Calculated properties

With SG4, we obtain for ordered MoTe1.5S0.5 [Cm] (remark: doubtful: it includes the strain energy of another functional's geometry) an energy of mixing from MoS2 and MoTe2 in the R3m structure of 13.15 meV/atom.